First-principles data

r2SCAN+rVV10 predicts that an O atom (bonded to C, and to La of the surface; accepting an H bond from O) of intact adsorbed acetylacetone (enol) on hydroxylated hexagonal La2O3(0001), with 10.0 OH per nm² (coverage 0.83 per nm²) (remark: one of several forms of this termination; the surface is metastable, as it has a lower form; at best metastable, as a reacted form is lower; a bond of the surface opens) has a bond length O-C of 1.31 Å, a bond length O-La (to the surface) of 2.70 Å, a hydrogen-bond length from H to its acceptor (accepted from O) of 1.65 Å and a height above the adsorbate-free surface's top heavy atom of 0.9 Å. hybrid DFT (HSE06) gives vanadium (V, which isn't a vacancy) on Ga's site in InGaZnO4 (P2/m) (Ga and Zn ordered in rows, charge 0, spin 1, about Cs symmetry, nucleus: Ga with 5 O at 1.87 to 2.15 Å, 3.09 Å from the atom with the most spin) (remark: the isotropic part lacks core polarization) an isotropic ⁶⁹Ga hyperfine coupling a of 47.5 MHz and an axial ⁶⁹Ga hyperfine coupling b (A∥ = a + 2b) of 1.19 MHz. PBEsol on r2SCAN geometries predicts that B_i in amorphous Hf41Si11N48 (relaxed from the largest voids, mean over sites) (remark: not checked against measurements; a learned potential made the glass) has a solution energy (against bulk B) of 0.51 eV. PBEsol on HSE06 geometries predicts that Pd on Ti's site in rutile TiO2 (P42/mnm) (charge +2, spin 1, about Cs symmetry, nucleus: O with 1 Pd at 1.94 Å and 2 Ti at 2.14 to 2.18 Å, with the most spin, mean of 2 alike) (remark: a lower, rearranged state exists) has an isotropic ¹⁷O hyperfine coupling a of -9.32 MHz, an axial ¹⁷O hyperfine coupling b (A∥ = a + 2b) of -35.9 MHz, a quadrupole coupling eQVzz/h of ¹⁷O of -2.71 MHz and a net spin on the atom (in its Voronoi cell) of 0.487 electrons. dielectric-dependent r2SCAN hybrid on r2SCAN geometries gives C on As's site at the B core of the 30° Shockley partial in BAs (F-43m) (Burgers vector 1/6⟨112⟩, line along ⟨110⟩, glide plane (111), core structure: glide set, with its core atoms paired along the line, one defect per 13.5 Å of line) (remark: the same calculation in r2SCAN missed its lab check in Si; includes the potential of a charged line, which depends on the cell) a binding energy to the dislocation (positive if they attract, charge -1) of 0.41 eV. DFT (r2SCAN) predicts that Si-substituted Ni site at the metastable NiAl(110)–N-terminal wurtzite AlN(000-1) coincidence-lattice interface (one solute atom per 0.93 nm², matched at 8:11 surface cells, rotated by 12.4°, AlN strained by 3.7% and -2.7%) (remark: not checked against measurements; an idealized interface, with no sites tried inside the AlN; the clean interface may be only metastable; the conductor would break within itself first; the fracture surfaces are metastable; includes a transfer of charge that parted faces wouldn't have) has a free-surface segregation energy from a substitutional site in bulk NiAl (negative if bound) (solute on the AlN fracture surface) of -6.07 eV. RPBE on rescaled rev-vdW-DF2 geometries gives inward migration of atomic sulfur at the (0001) surface of titanium (1.9 S atoms/nm², from its most stable site on the surface to that up to 2.15 Å deep) (remark: not checked against measurements; magnetic, but relaxed without spin; a whole plane shifted sideways, so it may depend on the slab's size) an overall barrier (without zero-point energy) of 1.80 eV. PBEsol ΔSCF on r2SCAN+rVV10 geometries predicts that a surface Ti atom (bonded to 8 Si, and to Cl of the adsorbate; 0.1 Å above the adsorbate-free surface's top heavy atom; one of 2 alike) beside reacted SiCl2 (split into Si (on Si and Ti) and 2 × Cl (on Ti)) on bare TiSi2 (001) substrate (C54 phase) (coverage 0.64 per nm²) (remark: its lab check passed, but had no case like this; the thin slab distorts; the surface is metastable, as it has a lower form; other products may be lower) has a core-level Ti 2p3/2 binding-energy shift (relative to the substrate's own line) of 0.81 eV. LDA on r2SCAN+rVV10 geometries predicts that an unsupported 6-cation-layer ZrO2 (001) slab cleaved from the antipolar Pbca phase (indexed on a 10.1 × 5.3 × 5.1 Å cell, bare, doped with 2 La for Zr and 1 O vacancy per 53 Å² cell, dopants in the middle layers) (remark: not checked against measurements; the doped film is only metastable) has a solution energy (taking up hexagonal La2O3 and giving off monoclinic ZrO2) of 0.233 eV per La and a magnitude of the change on doping in the vacuum-level step of 0.44 eV. DFT (r2SCAN) predicts that an O atom (bonded to 1 In and 2 Ga; 3.23 Å from the defect) at an O vacancy (charge +2; the missing O was bonded to 3 Ga; nearest metals Ga at 1.8 Å, Ga at 2.0 Å, Ga at 2.3 Å, Ga at 2.5 Å and Ga at 3.2 Å) in amorphous In-Ga-O with In:Ga = 1:5 (remark: such values missed their lab check; a learned potential made the glass; includes a lasting rearrangement of the glass) has a quadrupole coupling C_Q of ¹⁷O of 5.47 MHz and a field-gradient asymmetry η of 0.35. PW6B95-D3(BJ)//ωB97X-D3(BJ) gives the reactant complex of the gas-phase abstraction Rh(MeCp)(chd) + OH → Rh(cyclo[C(CH2)CHCHCHCH])(chd) + H2O (doublet; chd: 1,3-cyclohexadiene) (remark: not checked against measurements) an enthalpy at 298 K relative to the separated reactants of -78.1 kJ/mol. HSE06//r2SCAN+rVV10 gives the reaction HCl(g) → HCl(surface, split or whole) on initially clean Cu2O(111) with 2.4 adsorbed HCl molecules per nm² (1.24 nm² cell) (remark: not checked against measurements; a rebuilt layer, which a real surface needn't reach) a mean reaction energy (from zero up to this coverage) of -2.10 eV and a mean reaction energy (from 0.8 per nm² up to this coverage) of -2.53 eV. DFT (r2SCAN) gives β-Ga2O3 (C2/m) with Se on 1.11% of the O sites (6.3×10²⁰ cm⁻³) (periodic array of neutral dopants, site beside 3 Ga (1 of them tetrahedral), at the undoped r2SCAN lattice, no spin-orbit coupling) (remark: not checked against measurements) a calculated mean energy of the lowest impurity band in the gap (above the valence band edge) of 0.21 eV, a calculated bottom of the lowest impurity band in the gap (above the valence band edge) of 0.19 eV, a calculated top of the lowest impurity band in the gap (above the valence band edge) of 0.24 eV, a filling of the lowest impurity band in the gap of 100 %, a share on Se of the lowest impurity band in the gap of 22 % and a share on Se's neighbors of the lowest impurity band in the gap of 8 %. r2SCAN+rVV10 gives the reaction OH* + EtOH → OEt* + H2O (surface group's replacement) on hydroxylated bixbyite In2O3(111) with 3.4×10¹⁴ cm⁻² bridging OH groups (1.78 nm² cell) a length of the new In-O bond in the product of 2.28 Å. TASK on r2SCAN+rVV10 geometries gives an MFM capacitor at V = 0 (film: Pca21 Hf0.5Zr0.5O2 (001), both electrodes: Mo (110)) (8 cation planes thick, ordered alloy, bcc Mo strained to fit the film, abrupt single-domain model, polarization counted from cubic fluorite, with 1/2 O removed and 1/2 N added for each outermost cation at its top interface, at the bottom electrode) (remark: the same calculation in r2SCAN+rVV10 missed its lab check; includes any change in the interface's bonding) a change in the electron barrier on polarization switching (pointing away from the electrode minus toward it) of 0.04 eV. PBE0-D3(BJ) on r2SCAN+rVV10 geometries predicts that the reaction Si-Si + H2S → Si-SH + H-Si of one molecule with one Si-Si bond in amorphous Si:H at 10 at.% H concentration (cell composition H12Si108) (at one 2.35 Å bond picked for a low transition state, with the attacked Si bonded to 4 Si, and the leaving Si to 4 Si at angles of 99°, 104° and 119° to the bond) (remark: a learned potential made the glass) has a calculated gap of the cell at Γ (before the molecule comes) of 2.23 eV, a calculated gap of the cell at Γ (with the molecule beside it, before it reacts) of 2.15 eV and a calculated gap of the cell at Γ (in the product) of 2.03 eV. rev-vdW-DF2//r2SCAN+rVV10 predicts that the reaction O-Mo(NtBu)2(NMe2)* → O-Mo(NtBu)(NMe2)(NH)* + Me2C=CH2 (alkene elimination; following O-H* + Mo(NtBu)2(NMe2)2 → O-Mo(NtBu)2(NMe2)* + HNMe2; the grafted Mo is bonded to one O of the surface) on α-cristobalite SiO2(101) surface with a single-silanol density of 4.9 nm⁻² (1.63 nm² cell) (remark: not checked against measurements; a lower path may exist; the path ends above the lowest product, and the step's own rise may be far lower) has an overall barrier (largest rise from any state to a later one, desorption included) of 2.15 eV. hybrid DFT (HSE06) predicts that a molybdenum-for-carbon substitution in Si2CN4 (Aea2) (with the pure elements as reservoirs) (remark: a hybrid suits this metal reservoir poorly; not checked against measurements) has a formation energy with Fermi level at valence band top (charge -2) of 10.70 eV and a formation energy with Fermi level at valence band top (charge -3) of 15.60 eV. ωB97M-V/SMD//B3LYP-D4 gives the Si–O bond cleavage of Si(CH2CH2CF3)(CH3)2–OSiH3 by H3PO4 in aqueous solution (cluster model of a silylated oxide or low-k dielectric film) (3 further explicit waters, etchant at 1 mol/L, direct path with no adduct) (remark: this method missed its lab check) a Gibbs energy barrier at 25 °C (largest rise from the reactants or any minimum reached first) of 104.2 kJ/mol, a log10 of the Eyring rate per bond in s⁻¹ (25 °C, 1 mol/L of etchant) of -5.5 and a log10 of the second-order Eyring rate constant per bond in L mol⁻¹ s⁻¹ (25 °C, dilute limit) of -5.5. ωB97M-V/SMD//B3LYP-D4 with no outer waters gives [Ti(NH3)(OH)(H2O)4]²⁺(aq) (octahedral, doublet) a HOMO energy of -8.774 eV, a LUMO energy (may be a diffuse state) of 0.352 eV, a continuum solvation energy of -924.7 kJ/mol and a dipole moment (about the center of mass) of 9.42 D. ωB97M-V/SMD//B3LYP-D4 with no outer waters predicts that the aqueous equilibrium [Au(C3H4N2)(OH)] + C3H3N2⁻ ⇌ [Au(C3H3N2)2]⁻ + H2O (ligand, in any protonation state: pyrazole) (remark: this method missed its lab check; the method's mean absolute error on like measurements is 9.3 log units) has a log10 of the binding constant at 25 °C of 13.0 and a standard Gibbs energy of reaction at 25 °C of -74.5 kJ/mol. r2SCAN+rVV10 gives the band of the antisymmetric C-H stretch of CH3 bonded to C (2 modes per cell) at the reacting site after the step N-Hf(NH2)(NEtMe)2* + NH3 → N-Hf(NH2)2(NEtMe)* + HNEtMe (earlier: Hf(NEtMe)4 binds at N-H and loses NEtMe as HNEtMe, then NH3 replaces the grafted group's NEtMe with NH2, releasing HNEtMe) on β-Si3N4(0001) covered with NH2 (6.0 nm⁻²) and NH (6.0 nm⁻²) (1.5 nm² cell) (remark: such values missed their lab check in r2SCAN+rVV10; the product may have lower forms) a harmonic wavenumber (intensity-weighted mean) of 3090 cm-1, an anharmonic wavenumber (Morse estimate) of 2963 cm-1 and a harmonic wavenumber with D in place of H of 2288 cm-1. DD-r2SCAN gives rhodium in an interstitial position in monoclinic HfO2 (P2_1/c) (in its lowest form at each charge) (remark: not checked against measurements) a relaxation volume (charge -1, Fermi level at the valence band top) of 9.9 Å³, a relaxation volume (charge -1, Fermi level at the conduction band bottom) of 8.7 Å³, a slope of the formation energy with tensile biaxial strain in the (001) plane (charge -1, Fermi level at the valence band top) of -219 meV/% and a slope of the formation energy with tensile strain under uniaxial stress along [100] (charge -1, Fermi level at the valence band top) of -84 meV/%. DFT (r2SCAN) predicts that Zr segregant at the coincidence interface between Ir(111) and β-Si3N4(0001) (one solute atom per 1.60 nm², matched at 25:3 surface cells, rotated by 30°, Si3N4 strained by 3.2% and 3.2%) (remark: this method missed its lab check; an idealized interface, with no sites tried inside the Si3N4; the fracture surfaces are metastable) has a Rice-Wang change in the work of separation per solute atom (negative if embrittling) (solute on the Ir fracture surface) of 1.24 eV and a change in the work of separation per area (solute on the Ir fracture surface) of 0.12 J/m².